- orthorhombic In4GaAs3Sb2 (#44), +0.75% isotropic strain within the (010) plane: r2SCAN mean atomic volume 24.6 Å³/atom
- W6Si3C2N (P2), +1% biaxial strain in the (001) plane: r2SCAN-L density of states N(E) averaged over approximately EF ± 0.4 eV 0.470 states/eV per atom
- rhombohedral Lu2Fe17 (#166): PBEsol E_form -0.02 eV per atom
- monoclinic Ta2PdNiSi4 (#6): LDA (remark: doubtful: it includes the strain energy of another functional's geometry) E_form -0.39 eV per atom
- tetragonal MnCr3Co (#107): PBEsol net magnetization 0.48 μ_B/atom
- ZrNbCAs (P-3m1), P-3m1 order with 15% unlike pairs: PET-MAD-S 1.6 (machine-learned potential) C44 145.8 GPa, ω_max(Γ) of the simulation cell 522.8 1/cm, total energy with respect to the P-3m1 configuration with 10% unlike-atom pairs 19.57 meV/atom, ν (Hill average) 0.228, polycrystalline longitudinal elastic wave velocity vl 6.582 km s⁻¹, polycrystalline transverse sound velocity 3.907 km s⁻¹
- SrCu2SiS4 (P-42c), at 3 GPa: r2SCAN mean atomic volume 20.3 Å³/atom
- tetragonal Ba2Cd4InSi3 (#115): AM05 mean atomic volume 24.4 Å³/atom
- tetragonal Mg3LaSc2 (#123): HSE06 density of states N(E) averaged over approximately EF ± 0.2 eV 0.764 states/eV per atom
- ScCr2Ge2 (I4/mmm), -1.5% biaxial strain in the (001) plane, other dimensions held: SOGGA density of states N(E) averaged over approximately EF ± 0.2 eV 0.535 states/eV per atom, largest atomic spin magnetic moment 1.773 Bohr magnetons, E_strained − E_unstrained 6.084 meV/atom, ⟨σ∥⟩ (tension positive) -3.891 GPa
- LiVPO5 (Aem2): r2SCAN mean atomic volume 10.8 Å³/atom
- In3Al2BP6 (P3m1): MACE-MPA-0 (machine-learned potential) mean atomic volume 22.2 Å³/atom
- MgSc2ZrO6 (R3): HSE06 computed lowest direct band-gap energy E_dir 6.226 eV
- tetragonal Ti2NiZn5 (#139), +1% isotropic strain within the (110) plane: r2SCAN cell length a 3.867 Å, cell length c 14.94 Å, density 7.158 g cm⁻³, mean distance to the closest neighbouring atom 2.619 Å, shortest center-to-vertex distance in the Zn coordination polyhedron 2.588 Å, longest Zn bond length in the first coordination shell 2.870 Å
- tetragonal LaAgTiO4 (#129), pressurized to 3 GPa: r2SCAN effective mass of electrons 0.70 m₀
- cubic SrCo3V4O12 (#204): r2SCAN largest atomic spin magnetic moment 2.494 Bohr magnetons
- orthorhombic CoNiAgCu (#25), uniaxial strain ∥ [001]: -1%: PBEsol+DMFT computed band gap 0.00 eV
- rhombohedral SrB2PtO6 (#148), -1.2% isotropic strain within the (0001) plane: mBJ effective mass of electrons 2.16 m₀
- orthorhombic NbWNi2Rh2 (#44): r2SCAN computed band gap 0.00 eV
- MgGa (C2/m), +1.6% uniaxial strain along [001]: HSE12s computed band gap 0.00 eV
- monoclinic AlGa3Te3Se (#8), +1% isotropic strain within the (001) plane: r2SCAN+D3(BJ) E_strained − E_unstrained 1.747 meV/atom, ⟨σ∥⟩ (tension positive) 1.010 GPa
- trigonal PbCd2Se2Te (#156): MACE-MPA-0 (machine-learned potential) E_form -0.44 eV per atom
- orthorhombic Mn2FeSn3 (#65): PBEsol cell length a 5.290 Å, b 9.072 Å, cell length c 4.395 Å, density 8.217 g cm⁻³, mean distance to the closest neighbouring atom 2.640 Å
- monoclinic HfMoSn2S8 (#12): r2SCAN mean atomic volume 23.0 Å³/atom